When the reaction N-HfCl3* + NH3 → N-HfCl2(NH2)* + HCl (co-reactant's ligand exchange; following N-H* + HfCl4 → N-HfCl3* + HCl; the grafted Hf is bonded to one N and three NH2 of the surface) on β-Si3N4(0001) with 6.0 NH2 and 6.0 NH per nm² (1.50 nm² cell) is calculated with r2SCAN+rVV10, the product-state bond length of the newly formed Hf–N bond is 2.11 Å.